Computed values

| formula | symmetry | case | method | volume [Å³ per atom] |
|---|---|---|---|---|
| ordered Si0.5Ge0.5 | P3m1, no. 156 | -0.8% biaxial strain in the (0001) plane | Tersoff (force field) | 21 |
| ordered Sn0.5Si1.5GeC | Cmm2, no. 35 | - | GFN1-xTB (tight binding) | 16 |
| ordered GaP0.6As0.4 | R3m, no. 160 | -4.5% uniaxial strain along [1-100] | PET-OMat-S (machine-learned potential) | 21 |
| ordered Cd0.5Zn0.5S0.5Se0.5 | R3m, no. 160 | +1% biaxial strain in the (0001) plane | PET-OMat-S (machine-learned potential) | 25 |